Task: estimate the revTPSS result for Pb3ZnS2Te2 [P4/mmm, No. 123].
Answer: theoretical energy gap 0.00 eV

Q: What does DFT-PBE give for TiNiCuAl [P4mm, No. 99]?
A: The theoretical energy gap is 0.00 eV.

Task: estimate the vdW-DF-cx result for AgCu2Sn [P3m1, No. 156].
Answer: theoretical energy gap 0.00 eV

Task: estimate the rev-vdW-DF2 result for RuCu2Al6 [I4/mmm, No. 139].
Answer: theoretical energy gap 0.00 eV

Q: What does GW (G₀W₀@PBE) give for YOCl [P4/nmm]?
A: The theoretical energy gap is 6.39 eV.

Q: What does DFT-PBE give for kesterite CZTS (+0.5% strain applied along the [001] axis)?
A: The theoretical energy gap is 0.00 eV.

Task: estimate the DFT-PBE result for Hf2TiN3 [Immm, No. 71] ((001)-plane biaxial strain: -1.6%).
Answer: theoretical energy gap 0.00 eV

Task: estimate the HSE06@PBE result for InGaAlP3 [P3m1] (-2% biaxial strain in the (0001) plane).
Answer: theoretical energy gap 1.79 eV

Q: What does PBE+D3(BJ) give for Mo4S4SeTe3 [Cm, No. 8] ((100)-plane biaxial strain: +1.6%) (remark: doubtful: the gap is so narrow that the bands may be crossed or inverted)?
A: The theoretical energy gap is 0.13 eV.

Q: What does r2SCAN+D3(BJ) give for antifluorite sodium selenide?
A: The theoretical energy gap is 2.66 eV.

Task: estimate the HSE06@PBE result for Ga2AlP3 [P3m1, No. 156] (P3m1 configuration, 33% heteroatomic pairs).
Answer: theoretical energy gap 2.17 eV

Task: estimate the DFT-PBEsol result for ScBa2NbO6 [P4/mmm] (+3% biaxial strain in the (001) plane) (remark: doubtful).
Answer: theoretical energy gap 0.52 eV